Calculated properties

DFT-PBEsol run on alpha-CaF₂, neutral vacancy on the F sublattice, 24-atom cell finished: cell spin magnetic moment = 1 μB, largest single-site spin moment (m_max) = 0.027 μB
DFT (r2SCAN) run on CsCl-type IrGa, Fe replacing Ir, 1 in 16 (remark: doubtful: the moment doesn't fit the electron count, so bands are partly filled on this k-mesh) finished: cell spin magnetic moment = 1.127 μB, largest single-site spin moment (m_max) = 1.837 μB
DFT-PBE run on layered hexagonal AlN, neutral vacancy on the N sublattice, 32-atom cell (remark: doubtful) finished: cell spin magnetic moment = 0.125 μB, largest single-site spin moment (m_max) = 0.004 μB
AM05 run on anatase TiO₂, vanadium replacing Ti, under +0.75% of biaxial strain in the (001) plane, 25% V finished: cell spin magnetic moment = 0.955 μB, largest single-site spin moment (m_max) = 0.637 μB
DFT-PBE run on BaZrO₃ (I4/mcm, No. 140), Sc replacing Zr, 1 in 6 (remark: doubtful) finished: cell spin magnetic moment = 0.321 μB, largest single-site spin moment (m_max) = 0.029 μB
r2SCAN+D3(BJ) run on Sn₃GeO₈ (Immm, No. 71), Bi replacing Sn (site 2 of 2), 1 in 6 (remark: doubtful) finished: cell spin magnetic moment = 0.221 μB, largest single-site spin moment (m_max) = 0.040 μB
DFT-PBEsol run on beta-Si₃N₄ (P6₃/m, No. 176), Al replacing Si, 16.7% Al (remark: doubtful) finished: cell spin magnetic moment = 0.319 μB, largest single-site spin moment (m_max) = 0.155 μB
DFT-PBEsol run on cotunnite-type CaH₂ (Pnma, No. 62), neutral vacancy on the H sublattice (4-fold site), 24-atom cell (remark: doubtful) finished: cell spin magnetic moment = 1 μB, largest single-site spin moment (m_max) = 0.068 μB
PBE+D3(BJ) run on In₃GaSe₂S₂ (R3m, No. 160), Bi replacing Se (site 1 of 2), 1 in 8 (remark: doubtful: the moment doesn't fit the electron count, so bands are partly filled on this k-mesh) finished: cell spin magnetic moment = 0.556 μB, largest single-site spin moment (m_max) = 0.174 μB
DFT-PBE run on Hf₂ZrTiS₈, neutral vacancy on the S sublattice (next to 1 Hf and 2 Ti) in a sheet, 36-atom cell (remark: doubtful: the moment doesn't fit the electron count, so bands are partly filled on this k-mesh) finished: cell spin magnetic moment = 1.191 μB, largest single-site spin moment (m_max) = 0.470 μB
DFT (r2SCAN) run on InGaN₂ (R3m, No. 160), neutral vacancy on the Ga sublattice, 28-atom cell finished: cell spin magnetic moment = 3.001 μB, largest single-site spin moment (m_max) = 0.572 μB
DFT (LDA) run on GeSiN₂O (Cm, No. 8), S replacing N (next to 1 Ge and 2 Si), 8.33% S finished: cell spin magnetic moment = 0.926 μB, largest single-site spin moment (m_max) = 0.270 μB